compound & space group & system & theory & result \\
\hline
GaNbSi22O48 & P1 & - & r²SCAN+rVV10 & average volume per atom 12.5 Å³ per atom \\
Gd$_2$Pt$_2$O$_7$ & Fd$\bar{3}$m, No. 227 & - & BEEF-vdW & average volume per atom 12.8 Å³ per atom \\
LaLuSi2Se6 & R3 & - & r2SCAN & bulk modulus 19 GPa \\
Pd$_{20}$In$_4$B$_3$ & P$\bar{3}$m1, No. 164 & (0001) surface plane & r2SCAN & surface energy σ 1.29 J m⁻² \\